Calculated properties

Task: estimate the PET-OMAD-S (machine-learned potential) result for perovskite-type YRh3B (Pm-3m).
Answer: E$_{form}$ -0.8 eV/atom

Task: estimate the DFT (LDA) result for Ni$_3$In$_2$S$_2$ (R$\bar{3}$m).
Answer: E$_{form}$ -0.5 eV/atom

Q: What does DFT (LDA) give for WCu (P4/nmm)?
A: The E$_{form}$ is 0.4 eV/atom.

Task: estimate the PET-MAD-S 1.6 (machine-learned potential) result for CaCN$_2$ (R$\bar{3}$m).
Answer: E$_{form}$ -1.1 eV/atom
In experiments on CaCN2 (R-3m), the formation enthalpy is -352 kJ/mol (298 K).